Task: estimate the G0W0@ωB97X-D3(BJ)//ωB97X-D3(BJ) result for gaseous W(O)H2 (name: dihydridooxotungsten) (remark: not checked against measurements).
Answer: binding energy of occupied level 7 (counted from the highest, with levels of like energy grouped) 13.9 eV, binding energy of occupied level 8 (counted from the highest, with levels of like energy grouped) 13.9 eV and binding energy of occupied level 9 (counted from the highest, with levels of like energy grouped) 28.8 eV

Task: estimate the G0W0@ωB97X-D3(BJ)//ωB97X-D3(BJ) result for gaseous RhMe(CO) (name: carbonyl(methyl)rhodium) (remark: not checked against measurements).
Answer: binding energy of occupied level 7 (counted from the highest, with levels of like energy grouped) 14.1 eV, binding energy of occupied level 8 (counted from the highest, with levels of like energy grouped) 15.4 eV, binding energy of occupied level 9 (counted from the highest, with levels of like energy grouped) 18.5 eV, binding energy of occupied level 10 (counted from the highest, with levels of like energy grouped) 21.9 eV and binding energy of occupied level 11 (counted from the highest, with levels of like energy grouped) 34.2 eV

Q: What does G0W0@ωB97X-D3(BJ)//ωB97X-D3(BJ) give for gaseous CH3CF2 (name: 1,1-difluoroethyl radical) (remark: not checked against measurements)?
A: The binding energy of occupied level 7 (counted from the highest, with levels of like energy grouped) is 15.7 eV, the binding energy of occupied level 8 (counted from the highest, with levels of like energy grouped) is 15.9 eV, the binding energy of occupied level 9 (counted from the highest, with levels of like energy grouped) is 16.4 eV, the binding energy of occupied level 10 (counted from the highest, with levels of like energy grouped) is 17.5 eV, the binding energy of occupied level 11 (counted from the highest, with levels of like energy grouped) is 18.1 eV and the binding energy of occupied level 12 (counted from the highest, with levels of like energy grouped) is 18.5 eV.

Q: What does G0W0@ωB97X-D3(BJ)//ωB97X-D3(BJ) give for gaseous Al(NH2)2 (name: diamidoaluminium) (remark: not checked against measurements)?
A: The binding energy of occupied level 7 (counted from the highest, with levels of like energy grouped) is 16.2 eV, the binding energy of occupied level 8 (counted from the highest, with levels of like energy grouped) is 16.4 eV and the binding energy of occupied level 9 (counted from the highest, with levels of like energy grouped) is 26.0 eV.

Task: estimate the G0W0@ωB97X-D3(BJ)//ωB97X-D3(BJ) result for gaseous Co(MeCp)(CO)2 (name: dicarbonyl(methylcyclopentadienyl)cobalt) (remark: not checked against measurements).
Answer: binding energy of occupied level 7 (counted from the highest, with levels of like energy grouped) 13.0 eV, binding energy of occupied level 8 (counted from the highest, with levels of like energy grouped) 13.7 eV, binding energy of occupied level 9 (counted from the highest, with levels of like energy grouped) 14.2 eV, binding energy of occupied level 10 (counted from the highest, with levels of like energy grouped) 14.5 eV, binding energy of occupied level 11 (counted from the highest, with levels of like energy grouped) 14.6 eV and binding energy of occupied level 12 (counted from the highest, with levels of like energy grouped) 14.9 eV

Q: What does G0W0@ωB97X-D3(BJ)//ωB97X-D3(BJ) give for gaseous TiEtCl2 (name: dichloro(ethyl)titanium) (remark: not checked against measurements)?
A: The binding energy of occupied level 7 (counted from the highest, with levels of like energy grouped) is 13.0 eV, the binding energy of occupied level 8 (counted from the highest, with levels of like energy grouped) is 13.0 eV, the binding energy of occupied level 9 (counted from the highest, with levels of like energy grouped) is 13.6 eV, the binding energy of occupied level 10 (counted from the highest, with levels of like energy grouped) is 14.3 eV, the binding energy of occupied level 11 (counted from the highest, with levels of like energy grouped) is 15.9 eV and the binding energy of occupied level 12 (counted from the highest, with levels of like energy grouped) is 16.4 eV.

Task: estimate the G0W0@ωB97X-D3(BJ)//ωB97X-D3(BJ) result for gaseous SO2H2 (name: dihydridodioxosulfur) (remark: not checked against measurements).
Answer: binding energy of occupied level 7 (counted from the highest, with levels of like energy grouped) 23.4 eV, binding energy of occupied level 8 (counted from the highest, with levels of like energy grouped) 32.2 eV and binding energy of occupied level 9 (counted from the highest, with levels of like energy grouped) 34.8 eV

Task: estimate the G0W0@ωB97X-D3(BJ)//ωB97X-D3(BJ) result for gaseous Sc(NH2) (name: amidoscandium) (remark: not checked against measurements).
Answer: binding energy of occupied level 7 (counted from the highest, with levels of like energy grouped) 39.2 eV

Q: What does G0W0@ωB97X-D3(BJ)//ωB97X-D3(BJ) give for gaseous As(NMe2)3 (name: tris(dimethylamino)arsine)?
A: The binding energy of occupied level 7 (counted from the highest, with levels of like energy grouped) is 12.8 eV, the binding energy of occupied level 8 (counted from the highest, with levels of like energy grouped) is 13.1 eV, the binding energy of occupied level 9 (counted from the highest, with levels of like energy grouped) is 13.6 eV, the binding energy of occupied level 10 (counted from the highest, with levels of like energy grouped) is 13.9 eV, the binding energy of occupied level 11 (counted from the highest, with levels of like energy grouped) is 14.2 eV and the binding energy of occupied level 12 (counted from the highest, with levels of like energy grouped) is 14.5 eV.

Task: estimate the G0W0@ωB97X-D3(BJ)//ωB97X-D3(BJ) result for gaseous CuCp(N2) (name: (cyclopentadienyl)(dinitrogen)copper) (remark: not checked against measurements).
Answer: binding energy of occupied level 7 (counted from the highest, with levels of like energy grouped) 13.4 eV, binding energy of occupied level 8 (counted from the highest, with levels of like energy grouped) 16.6 eV, binding energy of occupied level 9 (counted from the highest, with levels of like energy grouped) 17.1 eV, binding energy of occupied level 10 (counted from the highest, with levels of like energy grouped) 17.2 eV, binding energy of occupied level 11 (counted from the highest, with levels of like energy grouped) 17.5 eV and binding energy of occupied level 12 (counted from the highest, with levels of like energy grouped) 20.6 eV

Task: estimate the G0W0@ωB97X-D3(BJ)//ωB97X-D3(BJ) result for gaseous Cu(acac)(NH3) (name: (acetylacetonato)(ammine)copper) (remark: not checked against measurements).
Answer: binding energy of occupied level 7 (counted from the highest, with levels of like energy grouped) 11.7 eV, binding energy of occupied level 8 (counted from the highest, with levels of like energy grouped) 12.3 eV, binding energy of occupied level 9 (counted from the highest, with levels of like energy grouped) 13.0 eV, binding energy of occupied level 10 (counted from the highest, with levels of like energy grouped) 13.0 eV, binding energy of occupied level 11 (counted from the highest, with levels of like energy grouped) 13.7 eV and binding energy of occupied level 12 (counted from the highest, with levels of like energy grouped) 13.8 eV

Task: estimate the G0W0@ωB97X-D3(BJ)//ωB97X-D3(BJ) result for gaseous BH2(OMe) (name: methoxyborane).
Answer: binding energy of occupied level 7 (counted from the highest, with levels of like energy grouped) 18.4 eV

Task: estimate the G0W0@ωB97X-D3(BJ)//ωB97X-D3(BJ) result for gaseous BrF5 (name: bromine pentafluoride) (remark: not checked against measurements).
Answer: binding energy of occupied level 7 (counted from the highest, with levels of like energy grouped) 20.9 eV, binding energy of occupied level 8 (counted from the highest, with levels of like energy grouped) 28.5 eV, binding energy of occupied level 9 (counted from the highest, with levels of like energy grouped) 37.2 eV and binding energy of occupied level 10 (counted from the highest, with levels of like energy grouped) 38.1 eV

Task: estimate the G0W0@ωB97X-D3(BJ)//ωB97X-D3(BJ) result for gaseous CFCl2 (name: dichlorofluoromethyl radical) (remark: not checked against measurements).
Answer: binding energy of occupied level 7 (counted from the highest, with levels of like energy grouped) 14.4 eV, binding energy of occupied level 8 (counted from the highest, with levels of like energy grouped) 14.8 eV, binding energy of occupied level 9 (counted from the highest, with levels of like energy grouped) 15.0 eV, binding energy of occupied level 10 (counted from the highest, with levels of like energy grouped) 17.2 eV, binding energy of occupied level 11 (counted from the highest, with levels of like energy grouped) 18.1 eV and binding energy of occupied level 12 (counted from the highest, with levels of like energy grouped) 18.1 eV

Task: estimate the G0W0@ωB97X-D3(BJ)//ωB97X-D3(BJ) result for gaseous TaMeCl (name: chloro(methyl)tantalum) (remark: not checked against measurements; a ground state's spin is unsure).
Answer: binding energy of occupied level 7 (counted from the highest, with levels of like energy grouped) 21.9 eV and binding energy of occupied level 8 (counted from the highest, with levels of like energy grouped) 24.4 eV

Q: What does G0W0@ωB97X-D3(BJ)//ωB97X-D3(BJ) give for gaseous VOCl2 (name: dichlorooxovanadium) (remark: not checked against measurements)?
A: The binding energy of occupied level 7 (counted from the highest, with levels of like energy grouped) is 13.9 eV, the binding energy of occupied level 8 (counted from the highest, with levels of like energy grouped) is 14.1 eV, the binding energy of occupied level 9 (counted from the highest, with levels of like energy grouped) is 14.2 eV, the binding energy of occupied level 10 (counted from the highest, with levels of like energy grouped) is 14.5 eV, the binding energy of occupied level 11 (counted from the highest, with levels of like energy grouped) is 14.6 eV and the binding energy of occupied level 12 (counted from the highest, with levels of like energy grouped) is 25.0 eV.